DFT results

Calculations on the neutral V_In defect in orthorhombic SrIn (Fdd2, orthorhombic) (In-rich growth, Wyckoff site 16b at x = 0.12, y = 0.21, z = 0.96) with DFT (r2SCAN) yield a defect formation enthalpy ΔHf of 1.70 eV.
Calculations on the neutral V_Hf defect in monoclinic Hf5TaC6 (C2/m, monoclinic) (Wyckoff position 2a at (0, 0, 0), Hf-rich limit) with DFT (r2SCAN) yield a defect formation enthalpy ΔHf of 8.12 eV.
Calculations on a neutral Cu vacancy in Hf3Cu4Ge2 (P-62m) (site 1a at 0 0 0, Cu-rich) with DFT (r2SCAN) yield a defect formation enthalpy ΔHf of 1.09 eV.
With DFT (r2SCAN), we obtain for the neutral V_Nb defect in beta-Nb2C (under niobium-rich conditions) a defect formation enthalpy ΔHf of 4.87 eV.
With DFT (r2SCAN), we obtain for the neutral V_Co defect in tetragonal CaCo2Ge2 (I4/mmm, tetragonal) (under cobalt-rich conditions) a defect formation enthalpy ΔHf of 0.79 eV.
Calculations on the neutral V_Cu defect in orthorhombic CuAlSeS (I212121, orthorhombic) (under copper-rich conditions) with DFT (r2SCAN) yield a defect formation enthalpy ΔHf of 0.46 eV.
With DFT (r2SCAN), we obtain for the neutral V_B defect in trigonal BaZn3(BO3)2F2 (P-3, trigonal) (under boron-rich conditions) a defect formation enthalpy ΔHf of 9.82 eV.
Calculations on the neutral Va_V defect in V2CP MAX phase (under vanadium-rich conditions) with DFT (r2SCAN) yield a defect formation enthalpy ΔHf of 3.68 eV.
Calculations on a neutral O vacancy in Sr6Ni5O15 (R32) (site 18f at 0.02 0.16 0.12, O-rich) with r2SCAN+U yield a defect formation enthalpy ΔHf of 0.80 eV.
Calculations on the neutral V_Bi defect in trigonal Mg3Bi2 (under bismuth-rich conditions) with r2SCAN+rVV10 yield a defect formation enthalpy ΔHf of 2.25 eV.
With DFT (r2SCAN), we obtain for the neutral V_Cu defect in monoclinic Ca2Cu2Ag (C2/c, monoclinic) (under copper-rich conditions) a defect formation enthalpy ΔHf of 0.40 eV.
Calculations on the neutral V_Sr defect in orthorhombic Sr4AlTaO8 (Cmmm, orthorhombic) (Sr-rich chemical potentials, position 4j, (x, y, z) = (0, 0.14, 0.5)) with DFT (r2SCAN) yield a defect formation enthalpy ΔHf of 8.14 eV.
With DFT (r2SCAN), we obtain for the neutral V_Mg defect in trigonal MgAl2Si2 (P-3m1, trigonal) (under magnesium-rich conditions) a defect formation enthalpy ΔHf of 1.30 eV.
With r2SCAN+rVV10, we obtain for the neutral V_Cu defect in monoclinic Cu2In2Te3S (C2, monoclinic) (under copper-rich conditions) a defect formation enthalpy ΔHf of 0.24 eV.
Calculations on a neutral Zn vacancy in ZnS2 (Pa-3) (Zn-rich) with DFT (r2SCAN) yield a defect formation enthalpy ΔHf of 2.38 eV.
With DFT (r2SCAN), we obtain for a neutral Gd vacancy in GdLuO3 (Pnma) (Gd-rich) (remark: Another defect let the crystal relax to a form that is 4 meV per atom lower, so the crystal is unstable at 0 K, and these numbers are for the undistorted form) a defect formation enthalpy ΔHf of 11.77 eV.
Calculations on the neutral V_Fe defect in tetragonal YFe2B2 (I4/mmm, tetragonal) (under iron-rich conditions) with DFT (r2SCAN) yield a defect formation enthalpy ΔHf of 2.78 eV.
Calculations on the neutral V_Si defect in orthorhombic ErPd2Si (Pnma, orthorhombic) (under silicon-rich conditions) with DFT (r2SCAN) yield a defect formation enthalpy ΔHf of 2.29 eV.
Calculations on the neutral V_Nb defect in monoclinic Nb10C7 (C2/m, monoclinic) (Nb-rich chemical potentials, position 8j, (x, y, z) = (0.25, 0.1, 0.24)) with DFT (r2SCAN) yield a defect formation enthalpy ΔHf of 3.95 eV.
With r2SCAN+rVV10, we obtain for the neutral V_Ga defect in tetragonal Ga2AlSb3 (I-4m2, tetragonal) (under gallium-rich conditions) a defect formation enthalpy ΔHf of 2.48 eV.
With DFT (r2SCAN), we obtain for the neutral V_W defect in russellite Bi2WO6 (under tungsten-rich conditions) a defect formation enthalpy ΔHf of 13.20 eV.
With DFT (r2SCAN), we obtain for the neutral V_Cu defect in L12 Cu3Au (under copper-rich conditions) a defect formation enthalpy ΔHf of 0.75 eV.
Calculations on the neutral V_Al defect in orthorhombic MgCuAl4 (Cmcm, orthorhombic) (4c site (0, 0.57, 0.25), under Al-rich conditions) with DFT (r2SCAN) yield a defect formation enthalpy ΔHf of 0.74 eV.
Calculations on the neutral V_Tm defect in trigonal Tm2O2S (P-3m1, trigonal) (under thulium-rich conditions) with DFT (r2SCAN) yield a defect formation enthalpy ΔHf of 12.36 eV.